When an N vacancy with added O near the interface of SiO2 on Si3N4 (1.1 Å into the amorphous SiO2 from interface 1) is calculated with HSE06 (remark: one site in one model; the defect moves or rebonds away from this site; its rebonding leaves an atom further out short of a bond; not checked against measurements), the passivation energy with respect to molecular O2 for EF at midgap of amorphous Si3N4 (exothermic < 0) is -3.83 eV and the passivation energy by reaction with H2O and release of H2, negative if exothermic, Fermi level at midgap of amorphous Si3N4 is -1.21 eV.

We ran HSE06+D3(BJ) on (V_S + O) near the interface of monolayer MoS2 with an overlying amorphous HfO2 film (1.5 Å into the monolayer MoS2 from interface 1) (remark: one site in one model; not checked against measurements) and found that its reaction energy for passivation exchanging atoms with gas-phase O2, Fermi level at mid-gap of monolayer MoS2, exothermic negative is -4.14 eV and its passivation reaction energy (negative if exothermic) from H2O, releasing H2 (Fermi level at mid-gap of monolayer MoS2) is -1.53 eV.